HSE predicts that Ge7Si9 in P1 has a calculated minimum direct energy gap of 1.11 eV and a calculated SOC-corrected band gap of 1.00 eV.

r²SCAN+rVV10 gives rhombohedral Cs4Sb2Zn in R-3m an electron effective mass of 0.31 m₀.

r²SCAN gives tetragonal NbRu in P4/mmm (remark: elastically unstable) an elastic constant C11 of 235 GPa, an elastic constant C12 of 285 GPa, an elastic constant C13 of 203 GPa, an elastic constant C33 of 307 GPa, an elastic constant C44 of 68.3 GPa and an elastic constant C66 of 56.7 GPa.

r²SCAN gives cubic O4Pd3Sr in Pm-3n an imaginary part of the dielectric constant due to interband transitions at 0.5 eV of 18, an imaginary part of the dielectric constant due to interband transitions at 0.75 eV of 7.8, an imaginary part of the dielectric constant due to interband transitions at 1 eV of 9.0, an imaginary part of the dielectric constant due to interband transitions at 1.25 eV of 17, an imaginary part of the dielectric constant due to interband transitions at 1.5 eV of 16 and an imaginary part of the dielectric constant due to interband transitions at 2 eV of 9.1.

r²SCAN predicts that orthorhombic CuInPdPt in Pmmm has a ħω_p (intraband, unscreened) of 5.18 eV, a lowest principal unscreened plasma frequency of 4.26 eV, a −ε_1/ε_2 at 633 nm of 0.37, an opaque-surface solar absorptance α_sol of 35 %, a T_lum (film thickness 10 nm) of 26 % and a hyperbolic spectral bandwidth Δ(ħω) of 0.00 eV.

r²SCAN predicts that tetragonal As3CuNi4Y2 in P-4m2 has an yttrium electric field gradient (V_zz) of -1.72 ×10²¹ V/m², a η of the EFG at Y of 0.17, a copper electric field gradient (V_zz) of 0.96 ×10²¹ V/m², a η of the EFG at Cu of 0.00, an absolute value of eQV_zz/h at the copper nucleus of 5.13 MHz and a max. NQR freq. (Cu) of 2.56 MHz.

r²SCAN gives orthorhombic Ca2GaMnSe5 in Cmc21 an absolute value of eQV_zz/h at the gallium nucleus of 15.9 MHz and a max. NQR freq. (Ga) of 8.12 MHz.

r²SCAN gives monoclinic KO6Rb3Rh2 in C2/m an atomic volume of 21.9 Å³/atom.

r²SCAN gives Cu2HgGeSe2S2 in Fmm2 a modulus of rigidity of 26.0 GPa, an elastic modulus of 69.3 GPa, a Poisson coefficient of 0.33, a theoretical density of 6.00 g/cc, an incompressibility K of 68.7 GPa and an A^U of 0.89.

r²SCAN+rVV10 predicts that monoclinic CuC10N3H9Cl2 in C2 has an average volume of copper atoms by Bader partitioning of 12.4 Å^3, an average volume of carbon atoms by Bader partitioning of 9.8 Å^3, an average volume of nitrogen atoms by Bader partitioning of 12.5 Å^3, an average volume of hydrogen atoms by Bader partitioning of 5.8 Å^3 and an average volume of chlorine atoms by Bader partitioning of 33.0 Å^3.

r²SCAN+rVV10 gives monoclinic C11H16Cl4 in P21 a number of electrons in occupied 2p states per C atom of 3.1, a number of electrons in occupied 1s states per H atom of 0.7, an occupied H 1s band centre relative to the VBM of -4.52 eV, a number of electrons in occupied 3p states per Cl atom of 5.1 and an occupied Cl 3p band centre relative to the VBM of -2.85 eV.

r²SCAN gives rhombohedral AsCdKO4 in R-3 a potassium electric field gradient (V_zz) of -2.96 ×10²¹ V/m², a η of the EFG at K of 0.00, an absolute value of eQV_zz/h at the potassium nucleus of 4.32 MHz, a max. NQR freq. (K) of 2.16 MHz, a cadmium electric field gradient (V_zz) of -1.21 ×10²¹ V/m² and a η of the EFG at Cd of 0.00.

r²SCAN+U predicts that rhombohedral CaFe2O6Sn in R3 has an enthalpy of formation of -2.10 eV/atom.

r²SCAN+rVV10 gives monoclinic PuRbS4V in P21/m an atomic volume of 25.7 Å³/atom.

r²SCAN predicts that η-CCo2W4 has an orbital-resolved DOS at E_F for W 5d (eV⁻¹ per W atom) of 0.44, an orbital-resolved DOS at E_F for Co 3d (eV⁻¹ per Co atom) of 0.45 and an orbital-resolved DOS at E_F for C 2p (eV⁻¹ per C atom) of 0.082.

r²SCAN gives wurtzite-stannite CdCu2GeS4 in Pmn21 a number of electrons in occupied 4p states per Ge atom of 2.2, a number of electrons in occupied 3p states per S atom of 4.8 and an occupied S 3p band centre relative to the VBM of -4.11 eV.

r²SCAN predicts that Y2Ni3CuSi4 in P-4m2 has an enthalpy of formation of -0.81 eV/atom.

r²SCAN+U gives MgRhPuO6 in P-31c a calculated energy gap of 0.86 eV.

r²SCAN+U predicts that beta-B4MnO7 has a number of electrons in occupied 3d states per Mn atom of 5.2, an occupied Mn 3d band centre relative to the VBM of -2.01 eV, a number of electrons in occupied 2p states per B atom of 1.1, an occupied B 2p band centre relative to the VBM of -7.01 eV, a number of electrons in occupied 2p states per O atom of 4.9 and an occupied O 2p band centre relative to the VBM of -4.76 eV.

r²SCAN+rVV10 predicts that orthorhombic In3Se2 in Fdd2 has a Bader partial charge averaged over In sites of 0.62 e and a Bader partial charge averaged over Se sites of -0.93 e.

r²SCAN predicts that trigonal Au3Mg2Y in P-3m1 has a R(450 nm) of 58 %, a R(550 nm) of 65 %, a R(633 nm) of 77 % and a R(650 nm) of 78 %.

r²SCAN gives monoclinic AlIn2La8 in C2/m an indium electric field gradient (V_zz) of -6.23 ×10²¹ V/m², a η of the EFG at In of 0.59, an absolute value of eQV_zz/h at the indium nucleus of 116 MHz, a max. NQR freq. (In) of 18.8 MHz, an aluminum electric field gradient (V_zz) of -1.44 ×10²¹ V/m² and a η of the EFG at Al of 0.87.

HSE predicts that orthorhombic F2Ge in Pnma has a calculated minimum direct energy gap of 5.50 eV and a calculated SOC-corrected band gap of 5.20 eV.

r²SCAN+rVV10 shifted to the HSE06 gap gives orthorhombic KHg(CN)2Cl·H2O in Pnma an a-axis refractive index at 589 nm of 1.70, a refractive index for 589 nm light polarised parallel to the b-axis of 1.67 and a c-axis refractive index at 589 nm of 1.82.

r²SCAN+rVV10 gives monoclinic CLa3Te2 in C2/c a hyperbolic spectral bandwidth Δ(ħω) of 0.01 eV and an interband ε_2 averaged over 800–2500 nm of 2.7.

r²SCAN+U gives trigonal AgNiO6Pu in P-31c an enthalpy of formation of -1.32 eV/atom.

r²SCAN predicts that orthorhombic NaO4SiY in Pnma has an energy offset between the first and second valence bands of 0.00 eV.

r²SCAN+rVV10 gives BaHoAgSe3 in Cmcm a silver electric field gradient (V_zz) of 2.21 ×10²¹ V/m², a η of the EFG at Ag of 0.97, a barium electric field gradient (V_zz) of 0.32 ×10²¹ V/m², a η of the EFG at Ba of 0.57, an absolute value of eQV_zz/h at the barium nucleus of 1.80 MHz and a max. NQR freq. (Ba) of 0.946 MHz.

r²SCAN+rVV10 gives monoclinic Ce2Na2NpS6 in C2/m a magnetization of 0.20 T.

r²SCAN gives monoclinic Ni3Se2Te4 in C2/m a hyperbolic spectral bandwidth Δ(ħω) of 0.00 eV and an interband ε_2 averaged over 800–2500 nm of 40.

r²SCAN+rVV10 predicts that orthorhombic Ag3F8P in C222 has a m_e*[010] of 0.59 m₀, a m_e*[100] of 0.85 m₀ and a m_e* along c of 1.1 m₀.

r²SCAN gives monoclinic InNZr4 in P2/m an elastic constant C46 of 13.2 GPa.